DFT results

Formula & Space group & Case & Method & Pass-axis transmittance of the wire grid at 248 nm [%] \\
\hline
MgCd2ZnTe4 & I-4 & gap: HSE06, wavelength: 248, period: 100, width: 30, height: 250 & Meep, on r²SCAN with the gap of HSE06 & 20 \\